DFT results

Compound; Case; Theory; Remark; Initial-state Ga 1s core-level shift (CLS) from the mean Ga binding energy in the defect-free film [eV]; ΔE_B(Ga 1s, initial state) with respect to the same site in the defect-free cell [eV]
Ga₂O₃ with an amorphous structure; "Ga atom (bonded to 4 O; 3.71 Å from the defect) at an O vacancy holding one H (charge +1; as H on metal; the missing O was bonded to 3 Ga; nearest metals Ga at 1.9 Å, Ga at 2.1 Å, Ga at 2.1 Å, Ga at 3.0 Å and Ga at 3.2 Å)"; r2SCAN meta-GGA; "not checked against measurements; a learned potential made the glass; without the cell's charged background, about 0.2 eV higher per unit of positive charge; with the core hole its sign may differ"; -0.03; 0.01
amorphous In-Ga-O with In:Ga = 1:5; "Ga atom (bonded to 4 O; 3.63 Å from the defect) at an O vacancy (charge 0; the missing O was bonded to 1 In and 2 Ga; nearest metals Ga at 1.3 Å, Ga at 1.8 Å, In at 2.4 Å, Ga at 3.3 Å and Ga at 3.6 Å)"; r2SCAN meta-GGA; "not checked against measurements; a learned potential made the glass; with the core hole its sign may differ"; -0.16; 0.13
amorphous In-Ga-Zn oxide (In:Ga:Zn = 2:3:1); "Ga atom (bonded to 4 O; 3.39 Å from the defect) at an O vacancy (charge 0; the missing O was bonded to 2 Ga and 1 Zn; nearest metals Ga at 0.9 Å, Ga at 2.0 Å, Zn at 2.2 Å, Zn at 2.9 Å and Ga at 3.2 Å)"; r2SCAN meta-GGA; "not checked against measurements; a learned potential made the glass; includes a lasting rearrangement of the glass; with the core hole its sign may differ"; 0.14; 0.07
a-InGaZnO (In:Ga:Zn = 1:4:1); "Ga atom (bonded to 4 O; 2.43 Å from the defect) at an O vacancy holding two H (charge +2; as one H on metal and a hydroxyl; the missing O was bonded to 1 In, 1 Ga and 1 Zn; nearest metals Ga at 2.0 Å, In at 2.2 Å, Zn at 2.2 Å, Ga at 3.2 Å and Ga at 3.8 Å)"; r2SCAN meta-GGA; "not checked against measurements; a learned potential made the glass; without the cell's charged background, about 0.2 eV higher per unit of positive charge; with the core hole its sign may differ"; 0.41; 0.41
amorphous In-Ga-O with In:Ga = 1:2; "Ga atom (neighbours O at 1.83, 1.89, 1.90 and 1.91 Å; H at 1.74 Å; nearest metal In at 2.90 Å; 1.74 Å from the defect) at interstitial H (charge -1; as H on metal; nearest metals Ga at 1.7 Å, In at 1.9 Å, In at 2.4 Å, Ga at 2.9 Å and Ga at 3.4 Å)"; r2SCAN meta-GGA; "not checked against measurements; a learned potential made the glass; usually not the lowest form at this charge; without the cell's charged background, about 0.2 eV higher per unit of positive charge; with the core hole its sign may differ"; -0.30; -0.18
amorphous Ga-Zn oxide (Ga:Zn = 1:1); "Ga atom (bonded to 4 O; 2.20 Å from the defect) at an O vacancy (charge +2; the missing O was bonded to 2 Ga and 1 Zn; nearest metals Ga at 2.0 Å, Ga at 2.1 Å, Zn at 2.1 Å, Ga at 2.2 Å and Ga at 3.2 Å)"; r2SCAN meta-GGA; "not checked against measurements; a learned potential made the glass; includes a lasting rearrangement of the glass; without the cell's charged background, about 0.2 eV higher per unit of positive charge; with the core hole its sign may differ"; -0.12; -0.35
amorphous Ga-Zn oxide (Ga:Zn = 1:2); "Ga atom (with a share of the trapped electrons; neighbours O at 1.87, 1.91 and 1.93 Å; nearest metal Zn at 2.51 Å; 1.66 Å from the defect) at an O vacancy (charge 0; the missing O was bonded to 1 Ga and 3 Zn; nearest metals Zn at 1.4 Å, Ga at 1.7 Å, Zn at 1.9 Å, Zn at 2.4 Å and Zn at 3.4 Å)"; r2SCAN meta-GGA; "not checked against measurements; a learned potential made the glass; with the core hole its sign may differ"; 0.06; 0.11
a-InGaZnO (In:Ga:Zn = 1:2:1); "Ga atom (bonded to 4 O; 3.16 Å from the defect) at an O vacancy holding two H (charge +2; as one H on metal and a hydroxyl; the missing O was bonded to 2 Ga and 1 Zn; nearest metals Ga at 1.6 Å, Zn at 2.7 Å, Ga at 2.8 Å, Ga at 2.8 Å and Ga at 3.1 Å)"; r2SCAN meta-GGA; "not checked against measurements; a learned potential made the glass; without the cell's charged background, about 0.2 eV higher per unit of positive charge; with the core hole its sign may differ"; 0.39; 0.20
amorphous Ga-Zn oxide (Ga:Zn = 5:1); "Ga atom (bonded to 4 O; 3.67 Å from the defect) at an O vacancy (charge 0; the missing O was bonded to 3 Ga; nearest metals Ga at 1.5 Å, Ga at 1.6 Å, Ga at 2.1 Å, Ga at 3.6 Å and Ga at 3.7 Å)"; r2SCAN meta-GGA; "not checked against measurements; a learned potential made the glass; with the core hole its sign may differ"; -0.02; -0.03
amorphous Ga-Zn oxide (Ga:Zn = 2:1); "Ga atom (bonded to 3 O; to 4 O without the defect; 1.84 Å from the defect) at an O vacancy (charge 0; the missing O was bonded to 2 Ga and 1 Zn; nearest metals Zn at 1.5 Å, Ga at 1.6 Å, Ga at 1.8 Å, Ga at 3.1 Å and Ga at 3.3 Å)"; r2SCAN meta-GGA; "not checked against measurements; a learned potential made the glass; with the core hole its sign may differ"; -0.09; 0.34
amorphous Ga-Zn-O with Ga:Zn = 1:5; "Ga atom (bonded to 4 O; 3.22 Å from the defect) at an O vacancy with one H 2.4 Å away (charge -1; as H on metal; the missing O was bonded to 4 Zn; the metals nearest to the vacant site are Zn at 1.6 Å, Zn at 1.6 Å, Zn at 1.8 Å, Zn at 2.3 Å and Zn at 3.2 Å)"; r2SCAN meta-GGA; "not checked against measurements; a learned potential made the glass; the structure isn't a minimum in HSE06; it may ionize in a larger cell; metals trap two of the electrons, and in HSE06 such forms are almost never as stable as charge +1; without the cell's charged background, about 0.2 eV higher per unit of positive charge; with the core hole its sign may differ"; -0.33; 0.01
amorphous InGaZnO4 of low density (5.53 g/cm³); "Ga atom (bonded to 4 O; 3.14 Å from the defect) at an O vacancy with one H 2.2 Å away (charge -1; as H on metal; the missing O was bonded to 2 In and 1 Ga; the metals nearest to the vacant site are In at 1.4 Å, In at 1.9 Å, Ga at 2.9 Å, Zn at 3.0 Å and Ga at 3.1 Å)"; r2SCAN meta-GGA; "not checked against measurements; a learned potential made the glass; it may ionize in a larger cell; metals trap two of the electrons, and in HSE06 such forms are almost never as stable as charge +1; without the cell's charged background, about 0.2 eV higher per unit of positive charge; with the core hole its sign may differ"; -0.18; -0.13
a-InGaZnO (In:Ga:Zn = 3:1:1); "Ga atom (neighbours O at 1.82, 1.82 and 1.91 Å; H at 1.56 Å; nearest metal In at 3.01 Å; 1.56 Å from the defect) at an O vacancy holding one H (charge +1; as H on metal; the missing O was bonded to 2 In, 1 Ga and 1 Zn; nearest metals Ga at 1.7 Å, In at 2.2 Å, In at 2.3 Å, Zn at 2.7 Å and Ga at 3.2 Å)"; r2SCAN meta-GGA; "not checked against measurements; a learned potential made the glass; includes a lasting rearrangement of the glass; without the cell's charged background, about 0.2 eV higher per unit of positive charge; with the core hole its sign may differ"; 0.41; 0.23
amorphous In-Ga oxide (In:Ga = 2:1); "Ga atom (bonded to 5 O; 3.35 Å from the defect) at interstitial H (charge -1; as H on metal; nearest metals In at 1.8 Å, In at 2.0 Å, Ga at 2.4 Å, Ga at 3.3 Å and Ga at 3.6 Å)"; r2SCAN meta-GGA; "not checked against measurements; a learned potential made the glass; usually not the lowest form at this charge; without the cell's charged background, about 0.2 eV higher per unit of positive charge; with the core hole its sign may differ"; -0.15; -0.07
amorphous In-Ga-Zn oxide (In:Ga:Zn = 2:1:2); "Ga atom (bonded to 5 O; to 4 O without the defect; 3.20 Å from the defect) at an O vacancy (charge 0; the missing O was bonded to 2 In and 1 Ga; nearest metals In at 1.5 Å, In at 2.0 Å, Ga at 2.1 Å, Ga at 3.2 Å and Zn at 3.4 Å)"; r2SCAN meta-GGA; "not checked against measurements; a learned potential made the glass; with the core hole its sign may differ"; -0.31; -0.39
amorphous In-Ga-Zn oxide (In:Ga:Zn = 3:2:1); "Ga atom (bonded to 5 O; 3.70 Å from the defect) at an O vacancy (charge 0; the missing O was bonded to 3 In and 1 Ga; nearest metals In at 1.9 Å, In at 2.1 Å, In at 2.4 Å, Ga at 2.4 Å and Ga at 3.7 Å)"; r2SCAN meta-GGA; "not checked against measurements; a learned potential made the glass; it may ionize in a larger cell; with the core hole its sign may differ"; -0.16; -0.20
a-InGaZnO (In:Ga:Zn = 3:1:2); "Ga atom (bonded to 4 O; 3.95 Å from the defect) at an O vacancy holding two H (charge +2; as one H on metal and a hydroxyl; the missing O was bonded to 1 In and 2 Zn; nearest metals Zn at 1.9 Å, Zn at 2.0 Å, In at 2.1 Å, In at 3.3 Å and Ga at 3.4 Å)"; r2SCAN meta-GGA; "not checked against measurements; a learned potential made the glass; without the cell's charged background, about 0.2 eV higher per unit of positive charge; with the core hole its sign may differ"; 0.21; 0.10
a-InGaZnO (In:Ga:Zn = 2:1:3); "Ga atom (bonded to 4 O; to 5 O without the defect; 2.48 Å from the defect) at an O vacancy (charge +2; the missing O was bonded to 2 Ga and 1 Zn; nearest metals Ga at 1.4 Å, Zn at 2.2 Å, Ga at 2.5 Å, Zn at 2.7 Å and Zn at 2.8 Å)"; r2SCAN meta-GGA; "not checked against measurements; a learned potential made the glass; includes a lasting rearrangement of the glass; without the cell's charged background, about 0.2 eV higher per unit of positive charge; with the core hole its sign may differ"; 0.10; 0.21
a-InGaZnO (In:Ga:Zn = 1:3:6); "Ga atom (bonded to 4 O; to 5 O without the defect; 3.78 Å from the defect) at an O vacancy (charge +2; the missing O was bonded to 3 In and 1 Zn; nearest metals Zn at 2.4 Å, In at 2.4 Å, In at 2.5 Å, In at 2.7 Å and In at 2.9 Å)"; r2SCAN meta-GGA; "not checked against measurements; a learned potential made the glass; includes a lasting rearrangement of the glass; without the cell's charged background, about 0.2 eV higher per unit of positive charge; with the core hole its sign may differ"; -0.25; -0.12
amorphous In-Ga-O with In:Ga = 1:1; "Ga atom (bonded to 4 O; 3.90 Å from the defect) at an O vacancy (charge +2; the missing O was bonded to 3 In and 1 Ga; nearest metals In at 2.0 Å, In at 2.1 Å, Ga at 2.3 Å, In at 2.5 Å and Ga at 3.3 Å)"; r2SCAN meta-GGA; "not checked against measurements; a learned potential made the glass; without the cell's charged background, about 0.2 eV higher per unit of positive charge; with the core hole its sign may differ"; 0.33; 0.42
amorphous In-Ga-Zn oxide (In:Ga:Zn = 10:1:1); "Ga atom (neighbours O at 1.85, 1.85, 2.03 and 2.13 Å; H at 1.64 Å; nearest metal In at 3.03 Å; 1.64 Å from the defect) at an O vacancy holding one H (charge +1; as H on metal; the missing O was bonded to 3 In and 1 Ga; nearest metals Ga at 1.8 Å, In at 2.2 Å, In at 2.5 Å, In at 2.8 Å and In at 3.6 Å)"; r2SCAN meta-GGA; "not checked against measurements; a learned potential made the glass; the structure isn't a minimum in HSE06; without the cell's charged background, about 0.2 eV higher per unit of positive charge; with the core hole its sign may differ"; 0.31; 0.28
a-InGaZnO (In:Ga:Zn = 4:1:1); "Ga atom (bonded to 5 O; 2.64 Å from the defect) at an O vacancy holding one H (charge -1; as H on metal; the missing O was bonded to 3 In and 1 Zn; nearest metals In at 1.9 Å, Zn at 2.2 Å, In at 2.3 Å, In at 2.5 Å and Ga at 3.2 Å)"; r2SCAN meta-GGA; "not checked against measurements; a learned potential made the glass; it may ionize in a larger cell; metals trap two of the electrons, and in HSE06 such forms are almost never as stable as charge +1; without the cell's charged background, about 0.2 eV higher per unit of positive charge; with the core hole its sign may differ"; -0.33; -0.04